With r2SCAN meta-GGA, we obtain for hexagonal Zr6MnAu2 (P-62m, #189) a wavelength at the reflectance minimum of 500 nm and a reflectance at the dip of 47 %.

With r2SCAN meta-GGA, we obtain for tetragonal SrMn2Si2 (I4/mmm, #139) a wavelength at the reflectance minimum of 410 nm and a reflectance at the dip of 42 %.

With r2SCAN meta-GGA, we obtain for A15 Nb3Bi a wavelength at the reflectance minimum of 450 nm and a reflectance at the dip of 54 %.

Calculations on YZr5Zn6 (Immm) with r2SCAN meta-GGA yield a wavelength at the reflectance minimum of 700 nm and a reflectance at the dip of 52 %.

Calculations on tetragonal Sc4MgIr5 (P4/mmm, #123) with r2SCAN meta-GGA yield a wavelength at the reflectance minimum of 410 nm and a reflectance at the dip of 31 %.

Calculations on tetragonal Ag5Au3 (I-4m2, #119) with r2SCAN meta-GGA yield a wavelength at the reflectance minimum of 420 nm and a reflectance at the dip of 32 %.

Calculations on ScAuGa (Pnma) with r2SCAN meta-GGA yield a wavelength at the reflectance minimum of 420 nm and a reflectance at the dip of 41 %.

With r2SCAN meta-GGA, we obtain for ScPd6Au2 (P42/mnm) a wavelength at the reflectance minimum of 430 nm and a reflectance at the dip of 50 %.

With r2SCAN meta-GGA, we obtain for monoclinic LaMg11Pd (C2/m, #12) a wavelength at the reflectance minimum of 460 nm and a reflectance at the dip of 67 %.

Calculations on cubic PtGaSi (F-43m, #216) with r2SCAN meta-GGA yield a wavelength at the reflectance minimum of 440 nm and a reflectance at the dip of 38 %.

With r2SCAN+rVV10, we obtain for hexagonal CaHfSe3 (P63/mmc, #194) a wavelength at the reflectance minimum of 740 nm and a reflectance at the dip of 25 %.

Calculations on tetragonal LaSc4Pd5 (P4/mmm, #123) with r2SCAN meta-GGA yield a wavelength at the reflectance minimum of 400 nm and a reflectance at the dip of 27 %.